At the r2SCAN meta-GGA level, Mg4Pt2AlGe (P-6m2, No. 187) shows an average interband contribution to Im(ε) in the 800–2500 nm range of 17. According to r2SCAN meta-GGA, BaIn2Ge2 (P-3m1, No. 164) has an average interband contribution to Im(ε) in the 800–2500 nm range of 10. At the r2SCAN meta-GGA level, Y4PdIn3 (P4/mmm, No. 123) shows an average interband contribution to Im(ε) in the 800–2500 nm range of 32. At the r2SCAN meta-GGA level, HfCoAl2 (Cmcm, No. 63) shows an average interband contribution to Im(ε) in the 800–2500 nm range of 29. At the r2SCAN meta-GGA level, Ca3PdIn3Si2 (P-62m, No. 189) shows an average interband contribution to Im(ε) in the 800–2500 nm range of 22. According to r2SCAN meta-GGA, Pd5Ag2Sb (I4/mmm, No. 139) has an average interband contribution to Im(ε) in the 800–2500 nm range of 42. At the r2SCAN meta-GGA level, Pd6Pt2Al (P42/mnm) shows an average interband contribution to Im(ε) in the 800–2500 nm range of 49. According to r2SCAN meta-GGA, MoNi2Rh (Pmm2, No. 25) has an average interband contribution to Im(ε) in the 800–2500 nm range of 60. According to r2SCAN meta-GGA, YIrSi2 (Immm, No. 71) has an average interband contribution to Im(ε) in the 800–2500 nm range of 23. At the r2SCAN meta-GGA level, Zr4NbZn3 (P4/mmm, No. 123) shows an average interband contribution to Im(ε) in the 800–2500 nm range of 35. At the r2SCAN meta-GGA level, Sr2RhPdAl6 (R-3m, No. 166) shows an average interband contribution to Im(ε) in the 800–2500 nm range of 31. At the r2SCAN meta-GGA level, CrCuAl2 (P4/mmm) shows an average interband contribution to Im(ε) in the 800–2500 nm range of 29.